First-principles data

Compound & Space group & Theory & Remark & Energy relative to the composition-weighted average of In$_3$GaAl$_4$Sb$_8$ and In$_3$GaAl$_4$As$_8$ in their Pm forms [meV per atom] \\
\hline
ordered In$_{0.375}$Ga$_{0.125}$Al$_{0.5}$Sb$_{0.125}$As$_{0.875}$ & Pm, monoclinic & r2SCAN50 & doubtful: it includes the strain energy of another functional's geometry & 28.03 \\